Simulation summary

LDA gives the manganese-containing Σ = 13 (510)[001] symmetrical tilt boundary in body-centred cubic Mo (on Mo sites, solute coverage 1.32 atoms/nm²) (remark: the functionals differ on the solute's moment) a m_Mn, magnetic moment of the Mn solute of 0.00 Bohr magnetons.

r2SCAN gives Mn substituting for Ti at the (113) twin boundary in C54 TiSi2 (2.79 solute atoms per nm², with a the shortest axis and c the longest) (remark: the functionals differ on the solute's moment) a m_Mn, magnetic moment of the Mn solute of 1.71 Bohr magnetons.

PBEsol predicts that Mn substituting for Ni at the Σ7 (321)[-111] symmetric tilt grain boundary in CsCl-type NiAl (3.26 solute atoms per nm²) has a m_Mn, magnetic moment of the Mn solute of 2.85 Bohr magnetons.